Computed values

Compound; Symmetry; Case; Functional; IP [eV]
Cs2SnCl4Br2; I4/mmm; (100) surface, 15.0 Å film; r2SCAN; 7.22
CsRbBr2F2(100) surface; I4mm; 4.2 Å film; r2SCAN+D3(BJ); 5.13